Calculated properties

Si substituting for Ru at the Σ5 (210)[001] symmetric tilt grain boundary in CsCl-type RuAl, substituting on the most compressed Ru site, one solute atom per 1.19 nm² | r2SCAN (remark: not checked against measurements) | segregation energy from substitutional solution in the RuAl bulk (negative when the solute is bound): 0.30 eV
substitutional Ru on the Al site at the RuAl(110)/Ti(0001) coincidence interface, substituting for Al 1.3 Å from the interface plane, one antisite atom per 1.26 nm², matched at 10:18 surface cells, rotated by 5.3°, Ti strained by -2.2% and -4.2% | r2SCAN (remark: not checked against measurements; an idealized interface, with no sites tried inside the Ti; a lower structure may exist; a lower, rearranged form isn't counted) | segregation energy from substitutional solution in the RuAl bulk (negative when the solute is bound): -0.21 eV
Cu substituting for Al at the metastable form of the coincidence interface of RuAl(110) with O-terminated α-quartz SiO2(0001), one solute atom per 1.26 nm², matched at 10:6 surface cells, rotated by 0°, SiO2 strained by 1.1% and -1% | r2SCAN (remark: not checked against measurements; an idealized interface, with no sites tried inside the SiO2; the partner has distorted; the clean interface may be only metastable; may not be fully relaxed; the host has moments that may be an artifact; the interface was relaxed in a higher electronic state) | energy of the solute at its most stable segregation site minus that on a substitutional site in bulk RuAl: -0.76 eV
Al in place of Ru at the RuAl(110) / TiN(111) (N-terminated) coincidence interface, substituting on the most open Ru site, one antisite atom per 1.64 nm², matched at 13:21 surface cells, rotated by 11.3°, TiN strained by 1.7% and -1.2% | r2SCAN (remark: not checked against measurements; an idealized interface, with no sites tried inside the TiN) | segregation energy from substitutional solution in the RuAl bulk (negative when the solute is bound): -0.23 eV
Ru substituting for Al at the coincidence interface of RuAl(110) with Si-terminated 3C-SiC(111), one antisite atom per 1.64 nm², matched at 13:20 surface cells, rotated by 16.1°, SiC strained by 0.8% and -1.3% | r2SCAN (remark: not checked against measurements; an idealized interface, with no sites tried inside the SiC; the host has moments that may be an artifact) | energy of the solute at its most stable segregation site minus that on a substitutional site in bulk RuAl: -0.56 eV
Ru substituting for Al at the coincidence interface of RuAl(110) with Ta-terminated WC-type TaN(0001), one antisite atom per 1.51 nm², matched at 6:10 surface cells, rotated by 24.7°, TaN strained by 1.6% and -0.5% | RPBE (remark: not checked against measurements; an idealized interface, with no sites tried inside the TaN) | energy of the solute at its most stable segregation site minus that on a substitutional site in bulk RuAl: -0.93 eV